{"compound": "K2SnBr4", "space_group": "C2/m", "system": "(100) surface, 12.4 Å film", "method": "HSE", "average nearest-neighbor distance [Å]": 3.039, "film thickness measured between the outermost atomic centers [Å]": 10.69, "shortest interatomic distance [Å]": 2.661}
{"compound": "CrW8", "space_group": "I4/mmm", "system": "(100) surface, film thickness 9.4 Å", "method": "r2SCAN+rVV10", "electron work function [eV]": 4.35}
{"compound": "SnWS4", "space_group": "Pmmn", "method": "HSE", "remark": "doubtful: it includes the strain energy of another functional's geometry", "formation energy [eV/atom]": -0.27}
{"compound": "PtTbP", "space_group": "P-6m2", "method": "PET-OMat-S (machine-learned potential)", "atomic volume [Å^3/atom]": 19.3}
{"compound": "Ru7Mo3Nb4", "space_group": "P2/m", "system": "tantalum-for-molybdenum substitution (8-fold site), 1-in-6 replacement", "method": "r²SCAN", "density of electronic states g(E) within roughly 0.4 eV on either side of the Fermi level [states/eV per atom]": 0.615}
{"compound": "Ir2Yb", "space_group": "Fd-3m", "system": "neutral iridium vacancy, supercell size: 24 atoms", "method": "rSCAN", "density of electronic states g(E) within roughly 0.4 eV on either side of the Fermi level [states/eV per atom]": 0.799}
{"compound": "Mn2VNb", "space_group": "P4/mmm", "system": "(110) surface, film thickness 8.3 Å", "method": "r²SCAN", "remark": "doubtful", "density of electronic states g(E) within roughly 0.2 eV on either side of the Fermi level [states/eV per atom]": 0.550, "spin polarisation in the vicinity of the Fermi level [%]": -3.84, "largest atomic spin magnetic moment [Bohr magnetons]": 3.054}
{"compound": "Zn3CdMgO5", "space_group": "Cm", "method": "AM05", "calculated width of the largest electronic gap close to E_F [eV]": 0.890, "calculated ε(lowest unoccupied) − ε(highest occupied) [eV]": 0.890}